Hg₂Zn₃S₄Se(010) slab in Cm, d_slab = 7.9 Å; DFT-PBEsol; electron affinity 4.35 eV